the reaction Al(C2H5)3* → Al(C2H5)2* + C2H5* on Al/Ni-terminated NiAl(110) precovered with 3.0 Me-amd per nm² (1.64 nm² cell, Me-amd: N,N'-dimethylacetamidinate) was studied in rev-vdW-DF2 (remark: this method missed its lab check on clean surfaces' barriers; the barrier may be too high, as the path starts above the reactants' lowest state), where its activation energy from the adsorbed reactant equals 1.74 eV and its transition-state energy relative to the gas-phase reactant equals 1.18 eV.
the step Mo(CO)6* → Mo(CO)5* + CO* on the tetragonal polymorph of MoSi2, (110) facet, Mo/Si-terminated was studied in RPBE//rev-vdW-DF2 (remark: DFT didn't follow the whole path; the saddle is mainly another motion than the bond's breaking; the reactant is unbound in this method, so this means little), where its activation energy from the adsorbed reactant equals 0.31 eV.
Within rev-vdW-DF2, the surface reaction Al(CH$_3$CH(CH$_2$)CH$_3$)3Cl(ads) → Al(CH$_3$CH(CH$_2$)CH$_3$)3(ads) + Cl(ads) on RuAl(110) with mixed Al/Ru termination (remark: this method missed its lab check; the barrier may be too low, as DFT didn't follow the whole path) is found to have an activation energy from the adsorbed reactant of 0.45 eV.
the elementary step CH$_3$CH(CH$_3$)O* → CH$_3$C(CH$_3$)O* + H* at the Si/Ti-terminated (0001) surface of Ti$_5$Si$_3$ was studied in RPBE//rev-vdW-DF2 (remark: the program warned about an electronic state; the barrier may be too low, as DFT didn't follow the whole path), where its activation energy from the adsorbed reactant equals 1.12 eV.
Within r²SCAN+rVV10//rev-vdW-DF2, the reaction CH3CH2I* → C2H5* + I* on Mo(110) precovered with 10.7 F per nm² (1.12 nm² cell) (remark: the same calculation in rev-vdW-DF2 missed its lab check on clean surfaces' barriers; the layer has a lower arrangement that the search missed; the layer rearranges into a higher form than its reference, and a lower one may exist; further bonds break past the saddle) is found to have an activation energy from the adsorbed reactant of 0.21 eV and a ΔE$_{TS}$ relative to the clean surface (gas-phase reference for both) of 0.39 eV.
the reaction Hf(MeCp)N* → Hf(MeCp)* + N* on Hf/N-terminated HfN(100) was studied in r²SCAN+rVV10//rev-vdW-DF2 (remark: the same calculation in rev-vdW-DF2 missed its lab check; the saddle has no imaginary mode on a rigid slab), where its activation energy from the adsorbed reactant equals 2.78 eV.
the reaction Ru(C2H5)Cp(CO)2* → Ru(C2H5)Cp(CO)* + CO* on Ru(10-15) precovered with 8.9 O per nm² (1.69 nm² cell) was studied in r²SCAN+rVV10//rev-vdW-DF2 (remark: the same calculation in rev-vdW-DF2 missed its lab check on clean surfaces' barriers; the layer rearranges into a higher form than its reference, and a lower one may exist; the layer has a lower arrangement that the search missed; the barrier may be too high, as the path starts above the reactants' lowest state; the search may have missed a lower arrangement of the layer), where its activation energy from the adsorbed reactant equals 0.86 eV.
Within RPBE//rev-vdW-DF2, the reaction Co(tmeda)Cl2* → CoCl2* + tmeda* on Co/Si-terminated CoSi(100) precovered with 10.2 H per nm² (1.56 nm² cell, tmeda: tetramethylethylenediamine) (remark: the barrier may be too high, as the path starts above the reactants' lowest state; only an estimate, as no saddle converged; the reactant is unbound in this method, so this means little; the top lies below the separated reactants or products) is found to have an activation energy from the adsorbed reactant of -0.76 eV.
Within optB88-vdW//rev-vdW-DF2, I abstraction from adsorbed SiI$_2$N(C(CH$_3$)(NCH(CH$_3$)$_2$))(CH(CH$_3$)$_2$) to give adsorbed SiIN(C(CH$_3$)(NCH(CH$_3$)$_2$))(CH(CH$_3$)$_2$) and adsorbed I on the Ni/Si-terminated NiSi(010) surface (axes b < a < c) (remark: the same calculation in rev-vdW-DF2 missed its lab check) is found to have an activation energy from the adsorbed reactant of 0.10 eV.
Within optB88-vdW//rev-vdW-DF2, Ir(111): BH$_2$OC(CH$_3$)(CHC(CH$_3$)(O))* -> BHOC(CH$_3$)(CHC(CH$_3$)(O))* + H* (remark: the same calculation in rev-vdW-DF2 missed its lab check; a lower, chelated state may have been missed; the barrier may be far too high, as the path may not begin at the reactant's lowest pose; an earlier saddle may be higher) is found to have an activation energy from the adsorbed reactant of 0.29 eV.
the reaction Ti(cyclo[CCHCHCHCH])Cl3* → TiCl3* + cyclo[CCHCHCHCH]* on Si/Ti-terminated C54-TiSi2(131) (axes a < b < c) was studied in optB88-vdW//rev-vdW-DF2 (remark: the same calculation in rev-vdW-DF2 missed its lab check; an adsorbate's ring lies on the surface, and has nearly left its metal; close to its periodic image, so may depend on the cell's size; the saddle has no imaginary mode on a rigid slab; the barrier may be too low, as DFT didn't follow the whole path; the saddle is mainly another motion than the bond's breaking), where its activation energy from the adsorbed reactant equals 1.11 eV.
Within rev-vdW-DF2, SiH$_2$I$_2$* → SiH$_2$I* + I* on Br-precovered, Si-terminated tetragonal WSi$_2$(112) (6.4 Br/nm²) (1.24 nm² cell) (remark: this method missed its lab check on clean surfaces' barriers; the surface itself rearranges; the layer has a lower arrangement that the search missed; the layer rearranges into a higher form than its reference, and a lower one may exist) is found to have an activation energy from the adsorbed reactant of 1.87 eV.
the elementary step CHC(C)N* → CHCC* + N* at the Co/Si-terminated (110) surface of CoSi$_2$ was studied in r²SCAN+rVV10//rev-vdW-DF2 (remark: the same calculation in rev-vdW-DF2 missed its lab check), where its activation energy from the adsorbed reactant equals 1.36 eV.
N(CH$_3$)$_2$(a) → CH$_3$NCH$_2$(a) + H(a) on the Al-terminated (10-11) face of Ni$_2$Al$_3$ was studied in RPBE//rev-vdW-DF2 (remark: the barrier may be too low, as DFT didn't follow the whole path), where its activation energy from the adsorbed reactant equals 1.10 eV.
the reaction Rh(C2H4)2(acac)* → Rh(CH3C(O)CHC(CH2)O)(C2H4)2* + H* on Rh(111) precovered with 15.9 Si per nm² (1.57 nm² cell, acac: acetylacetonate) was studied in optB88-vdW//rev-vdW-DF2 (remark: the same calculation in rev-vdW-DF2 missed its lab check on clean surfaces' barriers), where its activation energy from the adsorbed reactant equals 1.79 eV, its E$_{TS}$ − E(separately adsorbed products) equals 2.49 eV and its transition-state energy relative to the gas-phase reactant equals 0.58 eV.
cleavage of SiH$_2$I$_2$* into SiH$_2$I* + I* on a NiSi$_2$(111) slab terminated by Si and pre-covered by 1.7 PF$_3$ per nm² (1.15 nm² cell) was studied in RPBE//rev-vdW-DF2 (remark: an adsorbed state may be short-lived; only an estimate, as no saddle converged; the reactant is unbound in this method, so this means little), where its activation energy from the adsorbed reactant equals 0.33 eV.
Within RPBE//rev-vdW-DF2, the reaction Sc(Me-amd)3* → Sc(CH3NC(CH3)NCH2)(Me-amd)2* + H* on Al/Sc-terminated Al3Sc(111) precovered with 2.5 CH3CH(CH2)CH3 per nm² (2.03 nm² cell, Me-amd: N,N'-dimethylacetamidinate) (remark: the reactant is unbound in this method, so this means little) is found to have an activation energy from the adsorbed reactant of 1.02 eV.
Within optB88-vdW//rev-vdW-DF2, the reaction SiH3N(CH3)2* → N(CH3)2* + SiH3* on Si-terminated IrSi(011) (axes b < a < c) precovered with 7.6 Cl per nm² (1.57 nm² cell) (remark: the same calculation in rev-vdW-DF2 missed its lab check on clean surfaces' barriers; it may split as it lands; the layer rearranges into a higher form than its reference, and a lower one may exist) is found to have an activation energy from the adsorbed reactant of 2.13 eV.
the reaction Zr(CH3)2Cp2* → Zr(cyclo[CCHCHCHCH])(CH3)2(Cp)* + H* on Si-terminated ZrSi2(021) (axes c < a < b) was studied in optB88-vdW//rev-vdW-DF2 (remark: the same calculation in rev-vdW-DF2 missed its lab check; a lower path, on which other bonds change too, may exist), where its activation energy from the adsorbed reactant equals 1.19 eV and its transition-state energy relative to the gas-phase reactant equals -0.09 eV.
Within RPBE//rev-vdW-DF2, the reaction H2* → 2 H* on Al-terminated θ-CuAl2(001) precovered with 7.5 I per nm² (1.46 nm² cell) (remark: the surface itself rearranges; the layer rearranges into a higher form than its reference, and a lower one may exist; may include a further rebuilding of the surface) is found to have an activation energy from the adsorbed reactant of 1.47 eV, an E$_{TS}$ − E(separately adsorbed products) of 1.07 eV, a transition-state energy relative to the gas-phase reactant of 1.49 eV and a ΔE$_{TS}$ relative to the clean surface (gas-phase reference for both) of 0.74 eV.
the reaction Sc(Me-amd)3* → Sc(Me-amd)2* + Me-amd* on Sc/Si-terminated ScSi(010) (axes c < a < b) (Me-amd: N,N'-dimethylacetamidinate) was studied in RPBE//rev-vdW-DF2 (remark: DFT didn't follow the whole path), where its activation energy from the adsorbed reactant equals 0.87 eV and its transition-state energy relative to the gas-phase reactant equals 0.00 eV.
the reaction AlCpCl2* → AlCpCl* + Cl* on Al/Co-terminated CoAl(110) was studied in rev-vdW-DF2 (remark: this method missed its lab check; an adsorbate's ring lies on the surface, and has nearly left its metal), where its activation energy from the adsorbed reactant equals 0.07 eV.
Within r²SCAN+rVV10//rev-vdW-DF2, cleavage of TaBr$_5$* into TaBr$_4$* + Br* on a TaSi$_2$(10-12) slab terminated by Si and pre-covered by 3.9 N(CH$_3$)$_2$ per nm² (1.53 nm² cell) (remark: the same calculation in rev-vdW-DF2 missed its lab check on clean surfaces' barriers; it may split as it lands; the surface itself rearranges) is found to have an activation energy from the adsorbed reactant of 0.40 eV.
Al(CH$_3$)F* dissociation into AlF* and CH$_3$* on Pt(111) was studied in RPBE//rev-vdW-DF2 (remark: a bond is so stretched that an adsorbate may be little more than its pieces; the top lies below the separated reactants or products), where its activation energy from the adsorbed reactant equals -0.01 eV.